compound; symmetry; method; result; measured
RhCo2; P63/mmc; r2SCAN meta-GGA; "density ρ 10.20 g cm⁻³; energy above the lowest-energy combination of other phases -16 meV per atom; crystal binding energy relative to isolated atoms 5.00 eV per atom; total density of states (TDOS) at EF 0.82 per eV per atom"; -
KCN; P4/mmm; r2SCAN meta-GGA; "density ρ 1.94 g cm⁻³; energy above the lowest-energy combination of other phases 149 meV per atom; crystal binding energy relative to isolated atoms 4.77 eV per atom"; KCN (cubic, Fm-3m): density = 1.52 g/cm³
PAt3O4; P21/m; r2SCAN+rVV10; "density ρ 5.96 g cm⁻³; energy above the lowest-energy combination of other phases -8 meV per atom; total density of states (TDOS) at EF 0.11 per eV per atom"; -
Mo3ZrN; P4/mmm; r2SCAN meta-GGA; "density ρ 8.91 g cm⁻³; energy above the lowest-energy combination of other phases 185 meV per atom; crystal binding energy relative to isolated atoms 6.07 eV per atom; total density of states (TDOS) at EF 0.65 per eV per atom"; -
elpasolite MoNaCs2Cl6; -; r2SCAN+U+rVV10; "density ρ 3.56 g cm⁻³; energy above the lowest-energy combination of other phases -31 meV per atom"; -
Co12Ti2P7; P-6; r2SCAN meta-GGA; "density ρ 7.29 g cm⁻³; energy above the lowest-energy combination of other phases -5 meV per atom; crystal binding energy relative to isolated atoms 4.93 eV per atom; total density of states (TDOS) at EF 0.40 per eV per atom"; -
NbCo2BaN3; Pm; r2SCAN meta-GGA; "density ρ 6.32 g cm⁻³; energy above the lowest-energy combination of other phases 158 meV per atom; crystal binding energy relative to isolated atoms 5.21 eV per atom; total density of states (TDOS) at EF 0.09 per eV per atom"; -
InTiSrSi2; P21/m; r2SCAN meta-GGA; "density ρ 4.74 g cm⁻³; energy above the lowest-energy combination of other phases 75 meV per atom; crystal binding energy relative to isolated atoms 4.20 eV per atom; total density of states (TDOS) at EF 0.28 per eV per atom"; -